DFT results

crystal	space group	system	functional	remark	result
Au4Ga3Sn3	P3m1	Cd substituting for Ga (site 1 of 3), 16.7% Cd	r2SCAN	-	lattice constant a 4.368 Å; lattice constant c 13.17 Å; mean distance from the doped site to its 4 nearest neighbours 2.735 Å; change in volume per atom 1.274 %
CuGe2P3	Imm2, orthorhombic	neutral P self-interstitial, 30-atom cell	PBEsol	-	density of states within about 0.4 eV of the Fermi level 0.150 states/eV per atom
Pt5Ag7	Pm, monoclinic	neutral Ag-site vacancy (site 6 of 7), 36-atom cell	HISS	-	density of states within about 0.4 eV of the Fermi level 0.312 states/eV per atom
V8Ru (110) surface	I4/mmm, tetragonal	6.3 Å film	MS-PBEl	-	work function 4.75 eV
CV2	P-3m1, trigonal	Mg incorporated on the vanadium sublattice, 1 in 18	PET-OMat-S (machine-learned potential)	-	substitution energy 2.27 eV
Sc4CNO2	I4/mmm, tetragonal	neutral C-site vacancy, 40-atom cell, from the pure elements	HSE06	doubtful: it includes the strain energy of another functional's geometry	defect formation energy 1.98 eV
Cs2TeCl4I2	I4/mmm, tetragonal	-	HSE06	-	lattice constant a 8.097 Å; lattice constant c 10.82 Å; density 3.694 g/cm³; mean distance to the nearest neighbour 2.944 Å; shortest distance between two atoms 2.546 Å
Mg3Zn5S5Te3	P3m1, trigonal	Sb incorporated on the Zn sublattice (site 5 of 5), 1 in 15	PET-OMat-S+D3(BJ) (machine-learned potential)	-	substitution energy 1.90 eV
AuCu2InSn4 (10-10) surface	P-3m1, trigonal	11.3 Å film	r2SCAN+SOC	doubtful: it includes the strain energy of another functional's geometry	surface energy 0.58 J/m2
CsYSnCl6 (11-20) surface	P312, trigonal	14.3 Å film	HSE12s	-	electron affinity 2.34 eV
Mg2CdHgSe4	I-42m	Bi substituting for Hg, 1 in 4	HSE06	-	calculated widest gap near the Fermi level 1.557 eV; calculated gap between filled and empty levels 0.000 eV
TaRhCu2	I-4m2, tetragonal	neutral Cu-site vacancy (site 1 of 2), 36-atom cell, from the pure elements	PBEsol	-	defect formation energy 1.06 eV